Calculated properties

DFT (PBEsol) gives NiPtAl₂ (P4/mmm) (+4.5% [100]/[001] shear strain) a N(E) within ~0.2 eV of E_F of 0.415 states/eV per atom, an avg. Fermi velocity v_F of 6.587 10⁵ m/s, a total energy per atom referenced to zero strain of 9.118 meV per atom and a shear stress of 4.987 GPa.
hybrid DFT (HSE06) predicts that Zr₂BAs (Cmcm) has a N(E) within ~0.2 eV of E_F of 0.280 states/eV per atom, a Voigt–Reuss–Hill shear modulus of 94.91 GPa, a Young's modulus (Voigt–Reuss–Hill average) of 230.2 GPa, a Poisson's ratio (Voigt–Reuss–Hill average) of 0.213, a longitudinal sound velocity v_l (polycrystalline) of 6.237 km s⁻¹ and a S-wave velocity of the polycrystalline material of 3.768 km s⁻¹.
DFT (r2SCAN) predicts that CaNi₂GeSi (P4/nmm) has a N(E) within ~0.2 eV of E_F of 0.498 states/eV per atom, a Voigt–Reuss–Hill shear modulus of 47.87 GPa, a Young's modulus (Voigt–Reuss–Hill average) of 126.0 GPa, a second-order elastic constant C11 of 187.6 GPa, a second-order elastic constant C13 of 93.24 GPa and a second-order elastic constant C33 of 172.8 GPa.
DFT (r2SCAN) gives TaW₄Co₄ (I4/mmm) (at the lattice parameters of TaW₄Mo₄) a N(E) within ~0.2 eV of E_F of 0.808 states/eV per atom, a spin polarization near the Fermi level of 2.68 %, a Voigt–Reuss–Hill shear modulus of 58.05 GPa, a Young's modulus (Voigt–Reuss–Hill average) of 151.3 GPa, a second-order elastic constant C11 of 173.0 GPa and a second-order elastic constant C12 of 98.81 GPa.